DFT results

Mg$_2$Ir$_5$AlB$_2$(100) [P4/mbm, No. 127], outermost layer B, subsurface Ir
functional: r2SCAN meta-GGA
E$_{vac}$ − E$_F$: 5.13 eV